Computed values

- titanium indium oxide Ti9In3O2 in C2/m: r²SCAN magnetic moment per atom 0.00 Bohr magnetons per atom
- iron cobalt tin boride Fe8Co16Sn7B in Fm-3m: PBEsol computed band gap Eg 0.00 eV
- lead gadolinium oxide PbGd8O13 in C2/m: r²SCAN volume per atom 14.8 Å3/atom
- calcium iron oxide CaFe4O7 in P-3: r2SCAN+U shear modulus of elasticity 68 GPa, modulus of elasticity in tension 178 GPa
- GeSb4Se7 in P-3m1: optB86b-vdW magnetic moment per atom 0.00 Bohr magnetons per atom
- CsBa2Ta2O6(BO3) in Pmc21: r²SCAN volume per atom 15.9 Å3/atom
- KGd2H2S2 in P63/mmc: r²SCAN (remark: the magnetic order is undecided) maximum on-site magnetic moment 6.92 Bohr magnetons, μ_0M_s 1.21 T, absolute value of the spin polarization at EF 82 %, ferromagnetic stabilization energy relative to the lowest competing magnetic order 0.0 meV per magnetic atom
- LiMgGa3SiTe2Se6 in P1: HSE06 computed Eg^dir 2.84 eV, computed SOC-corrected band gap 2.71 eV